First-principles data

Fe5Al3 [Cmmm], -0.75% uniaxial strain along [001]; PBEsol; longest distance from Fe to its first shell of neighbours: 2.942 Å; mean transverse strain: 0.189 %